Ru5Ir (space group Cmmm) by N12 -> electronic density of states near the Fermi level (within about 0.2 eV) 1.034 states/eV per atom